Computed values

When MgZnO2 (Pmn21) (at 5 GPa) is calculated with DFT-PBEsol, the total (electronic + ionic) dielectric constant is 7.1.
When Cd2SeS (Pmn21) (+1% biaxial strain in the (001) plane) is calculated with DFT-PBE (remark: doubtful), the total (electronic + ionic) dielectric constant is 11.7.
When Pb2ZrTiO6 (R3m) is calculated with DFT-PBEsol, the total (electronic + ionic) dielectric constant is 140.4. Experimentally, PbZr0.5Ti0.5O3 (alloy) has a static permittivity of 1800.
We ran DFT-PBEsol on tetragonal BAsO4 (No. 82) (on the lattice of BPO4) and found that its total (electronic + ionic) dielectric constant is 5.9.
When AgCl (P63mc) is calculated with DFT-PBE (remark: doubtful), the total (electronic + ionic) dielectric constant is 7.4. In the lab, AgCl (Fm-3m) shows a static permittivity of 11.1.
We ran DFT-PBEsol on 4H-SiC (No. 186) (at 9 GPa) and found that its total (electronic + ionic) dielectric constant is 10.4. In the lab, SiC (4H, P63mc) at ambient pressure shows a static permittivity of 9.7 (300 K).
When TiO2-II (Pbcn) is calculated with DFT-PBEsol, the total (electronic + ionic) dielectric constant is 65.8. Experimentally, TiO2 (rutile, P42/mnm) has a static permittivity of 173 (single crystal, along the principal crystal axis).
We ran DFT-r2SCAN on w-AlN and found that its total (electronic + ionic) dielectric constant is 8.2. In experiments on it, the static permittivity is 8.7 (ceramic, at 1 MHz).
When sphalerite ZnTe (-2% biaxial strain in the (110) plane) is calculated with DFT-PBE (remark: doubtful), the total (electronic + ionic) dielectric constant is 11.7. Measurements on unstrained ZnTe (zincblende, F-43m) find a static permittivity of 10.1 (single crystal).
We ran DFT-r2SCAN on alpha-GaN (on the lattice of AlN) and found that its total (electronic + ionic) dielectric constant is 8.8. In the lab, unstrained GaN (P63mc) shows a static permittivity of 9.3.
When tetragonal YSc2InN4 (No. 139) is calculated with DFT-PBE (remark: doubtful), the total (electronic + ionic) dielectric constant is 162.3.
When chalcopyrite MgSiP2 (No. 122) (-1.6% uniaxial strain along [001]) is calculated with DFT-PBEsol (remark: doubtful), the total (electronic + ionic) dielectric constant is 11.5.